Simulation summary

According to DFT (r2SCAN), Ge on Hf's site in HfSiO4 [I41/amd] (charge 0) (remark: such values missed their lab check, which had only other elements) has an initial-state Hf 4f core-level binding-energy shift relative to the perfect crystal, averaged over 2 atoms 3.5 Å from the defect center of 0.03 eV.
At the DFT (r2SCAN) level, P$_{\mathrm{O}}$ in baddeleyite-type hafnium(IV) oxide (charge state -1, at the O site coordinated by 3 Hf at 2.04–2.14 Å) (remark: such values missed their lab check, which had only other elements; the frozen core may make Hf's shifts 10 to 20% too large) shows an initial-state ΔE$_B$(Hf 4f), defective minus perfect crystal, for a single atom 2.4 Å from the defect centre (lower signed value of 2 site types there) of -0.59 eV, an initial-state ΔE$_B$(Hf 4f) w.r.t. perfect crystal (one atom at r = 2.4 Å from defect center, higher-valued of 2 site types at this r) of -0.52 eV, an initial-state Hf 4f core-level binding energy shift relative to the pristine crystal for an atom 2.6 Å from the defect center of -0.27 eV, an initial-state Hf 4f core-level binding energy shift relative to the pristine crystal for an atom 2.9 Å from the defect center of -0.18 eV and an initial-state Hf 4f core-level binding energy shift relative to the pristine crystal for an atom 3.1 Å from the defect center of -0.14 eV.
According to DFT (r2SCAN), Si on Hf's site next to interstitial O in HfZrO4 [Pc] (polar orthorhombic phase, Hf and Zr in alternate (001) planes, charge +2, on the O site with 2 Hf at 2.13 to 2.25 Å and 2 Zr at 2.13 to 2.26 Å) (remark: such values missed their lab check, which had only other elements) has an initial-state Hf 4f core-level binding energy shift relative to the pristine crystal for an atom 2.6 Å from the defect center of 0.00 eV, an initial-state ΔE$_B$(Zr 3d), defective minus perfect crystal, for a single atom 2.7 Å from the defect centre (lower signed value of 2 site types there) of 0.19 eV, an initial-state ΔE$_B$(Zr 3d) w.r.t. perfect crystal (one atom at r = 2.7 Å from defect center, higher-valued of 2 site types at this r) of 0.33 eV and an initial-state Zr 3d core-level binding energy shift relative to the pristine crystal for an atom 5.0 Å from the defect center of 0.48 eV.